First-principles data

Q: What does r2SCAN meta-GGA give for tetragonal GeSi2 (#119) (uniaxially strained by -1.2% along [001])?
A: The mean transverse strain is 0.325 %.

Q: What does r2SCAN meta-GGA give for tetragonal Hf5Pt3 (#115) (uniaxially strained by +1% along [001])?
A: The mean transverse strain is -0.267 %.

Task: estimate the r2SCAN meta-GGA result for SrCaO2 (I41/amd) (+3% uniaxial strain along [110]).
Answer: mean transverse strain -0.677 %

Q: What does r2SCAN meta-GGA give for trigonal InAlN2 (#156) (uniaxially strained by +0.8% along [1-100])?
A: The mean transverse strain is -0.210 %.

Q: What does HSE06+D3 give for trigonal InSiTe3 (#162) (uniaxially strained by -0.8% along [1-100])?
A: The mean transverse strain is 0.167 %.

Task: estimate the HSE06+D3 result for CdI2-type SiS2 (P-3m1) (+1% uniaxial strain along [11-20]).
Answer: mean transverse strain -0.176 %

Q: What does r2SCAN meta-GGA give for tetragonal SrMgAgSn2 (#119) (uniaxially strained by -3% along [001])?
A: The mean transverse strain is 0.950 %.

Q: What does r2SCAN meta-GGA give for tetragonal RuIn3 (#136) (uniaxially strained by +1.6% along [110])?
A: The mean transverse strain is -0.480 %.

Q: What does r2SCAN+rVV10 give for trigonal W2CrSe4Te2 (#156) (uniaxially strained by -1.2% along [0001]) (remark: not the ground state; doubtful)?
A: The mean transverse strain is 0.054 %.

Q: What does r2SCAN meta-GGA give for SrCaPt3Zn (R3m) (+0.75% uniaxial strain along [1-100])?
A: The mean transverse strain is -0.198 %.

Task: estimate the r2SCAN meta-GGA result for LaAgOSe (P4/nmm) (-1% uniaxial strain along [001]).
Answer: mean transverse strain 0.257 %

Task: estimate the r2SCAN meta-GGA result for tetragonal InAl2PAs2 (#119) (uniaxially strained by -3% along [110]).
Answer: mean transverse strain 1.058 %